When SrCa5HfO8 (space group Immm) is calculated with DFT-LDA, the m_h* (harmonic average over directions) is 1.185 m_e. When Si_Ge (site 3 of 3) in Y2Pt3AlGe4 (space group P-4m2, no. 115) (on 1 of 16 sublattice sites) is calculated with HSE, the density of states within about 0.4 eV of the Fermi energy is 0.204 states/eV per atom. When v_Te^0 in Ag3Te (space group C2/m, no. 12) (Te-rich case, periodic cell with 32 atoms) is calculated with r²SCAN (remark: doubtful: it includes the strain energy of another functional's geometry), the formation energy E_f is 0.5 eV. We ran PET-OMAD-S (machine-learned potential) on Ti4PbSn (space group Amm2, no. 38) and found that its cell volume per atom is 18 Å³/atom. When the (11-20) face of LaZnPS (space group R-3m, no. 166) (film 6.5 angstroms in thickness) is calculated with GGA-PBEsol, the theoretical minimum direct band gap is 1.318 eV. We ran HSEsol on Heusler NbRu2Al and found that its density of states within about 0.4 eV of the Fermi energy is 0.025 states/eV per atom. When La_Ag^0 in La5AgSn2 (space group I4/mmm, no. 139) (32-atom simulation cell) is calculated with GGA-PBEsol, the density of states within about 0.4 eV of the Fermi energy is 1.076 states/eV per atom. When Lu2Sc2InN5 (space group C2, no. 5) is calculated with MACE-MPA-0 (machine-learned potential), the G_H is 139.8 GPa, the E_VRH is 336.5 GPa, the largest normal-mode wavenumber at the simulation cell's Brillouin-zone center is 620.5 1/cm, the Poisson's ratio (Voigt–Reuss–Hill average) is 0.203, the polycrystalline longitudinal sound velocity is 6.703 km s⁻¹ and the aggregate shear-wave velocity V_S is 4.092 km s⁻¹. We ran r²SCAN on Cs2KNaAu2As2 (space group Pm, no. 6) and found that its average electron effective mass is 0.51 m_e. We ran HSE on MgCd5STe5 (space group P3m1, no. 156) and found that its theoretical largest energy gap near the Fermi level is 1.587 eV and its theoretical occupied-unoccupied gap is 1.587 eV. We ran MVS on Nb substituting for Fe in hcp Fe (space group P63/mmc) (1 in 36) and found that its density of states within about 0.4 eV of the Fermi energy is 1.075 states/eV per atom, its spin polarization around the Fermi energy is -70.93 %, its net spin magnetic moment per cell is 97.34 μ_B and its largest atomic spin magnetic moment is 2.941 μ_B. We ran PET-OMat-S (machine-learned potential) on NbW3Mo2 (space group P4/mmm, no. 123) (remark: without LO-TO splitting) and found that its maximum zone-center phonon frequency (no LO-TO splitting) is 253 1/cm.